{"compound": "Bi₂Sn₃", "space_group": "Immm", "method": "r²SCAN+rVV10", "plasma energy ħω_p [eV]": 7.08, "square root of the mean-square Fermi velocity [×10⁵ m/s]": 10.6, "interconnect figure of merit ρλ [×10⁻¹⁶ Ω m²]": 11.1, "minimum unscreened plasma frequency [eV]": 5.68, "maximum plasma energy ħω_p [eV]": 8.29, "ρ0λ along the best axis [×10⁻¹⁶ Ω m²]": 8.46}
{"compound": "C10H9Cl2N3Zn", "space_group": "P-1", "method": "r²SCAN+rVV10", "mean atoms-in-molecules (AIM) basin volume for Zn [Å^3]": 11.8, "mean atoms-in-molecules (AIM) basin volume for C [Å^3]": 10.0, "mean atoms-in-molecules (AIM) basin volume for N [Å^3]": 13.2, "mean atoms-in-molecules (AIM) basin volume for H [Å^3]": 5.9, "mean atoms-in-molecules (AIM) basin volume for Cl [Å^3]": 33.1}
{"compound": "Pt₇Rh₃", "space_group": "C2/m", "method": "r²SCAN with spin–orbit coupling", "magnetocrystalline anisotropy constant [MJ/m³]": 1.09, "magnetocrystalline anisotropy energy [meV per magnetic atom]": 0.34, "magnetocrystalline anisotropy field μ₀H_A [T]": 6.5, "hardness parameter κ": 2.80, "theoretical (BH)_max [kJ/m³]": 35, "spin magnetization [T]": 0.42}
{"compound": "C₂₂H₂₀CoN₆O₁₀", "space_group": "P-1", "method": "r²SCAN+rVV10", "Weiss constant θ [K]": -0.13}